| compound | system | method | remark | cell parameter a [Å] | c [Å] |
|---|---|---|---|---|---|
| Zn/O co-substituted wurtzite AlN (4.17% of cation sites Zn, 4.17% of anion sites O) | stress-free, Al46Zn2N46O2 SQS supercell, one configuration | r²SCAN+rVV10 | not checked against measurements | 3.108 | 4.983 |